Calculated properties

| compound | space group | system | method | remark | result |
|---|---|---|---|---|---|
| monoclinic C2HgN2S2 | C2/m | pressure: 1.5 GPa | HSE06+D3 | - | maximum distance from Hg to its first-shell neighbors 2.682 Å; volume change -9.647 % |
| rhombohedral Hg7Se5Te2 | R-3m | - | r2SCAN | - | mass density 9.772 g/cc; mean nearest-neighbor separation 2.885 Å; a-axis length 4.123 Å; unit cell dimension c 71.13 Å; average of the 6 shortest interatomic distances from the Hg site 2.923 Å |
| LaCoP | I41md | +1.6% biaxial strain in the (001) plane | PBEsol | - | density of states within about 0.2 eV of the Fermi energy 1.050 states/eV per atom; elastic strain energy 5.405 meV atom⁻¹; average in-plane stress (tensile positive) 2.855 GPa |
| orthorhombic Ba4SeTe3 | Cmmm | (001)-plane biaxial strain: +0.8% | N12 | - | average electronic part of the relative permittivity 5.735; n_∞ (orientational average) 2.395 |
| Ag2AlGaS4 | I-4 | - | PET-OMAD-S (machine-learned potential) | - | lowest optical phonon frequency at Γ (imaginary shown as negative) 34.73 cm⁻¹ |
| rhombohedral Zn5S4Te | R3m | - | LDA | doubtful: it includes the strain energy of another functional's geometry | ΔE_f -0.73 eV atom⁻¹ |
| triclinic InPSTe3 | P1 | - | PET-OMAD-S+D3(BJ) (machine-learned potential) | - | average volume per atom 28.1 Å³/atom |
| Ba2AlBiO6 | Fm-3m | - | r2SCAN+rVV10 | - | average volume per atom 13.3 Å³/atom |
| trigonal SnSi5C6 | P31m | - | PET-MAD-S 1.6 (machine-learned potential) | without LO-TO splitting | highest-frequency Γ mode without LO–TO splitting 855 cm⁻¹ |
| orthorhombic MoRu | Pmmn | - | PBEsol | - | a-axis length 2.695 Å; b 4.436 Å; unit cell dimension c 4.817 Å; mass density 11.36 g/cc; mean nearest-neighbor separation 2.644 Å |
| Pb3SnS2Se2 | Cmmm | at 6 GPa | r2SCAN | without LO-TO splitting | highest-frequency Γ mode without LO–TO splitting 244 cm⁻¹ |
| LaAg2Al2 | I4/mmm | -1.5% biaxial strain in the (110) plane | HSE06 | - | lowest optical phonon frequency at Γ (imaginary shown as negative) 53.93 cm⁻¹ |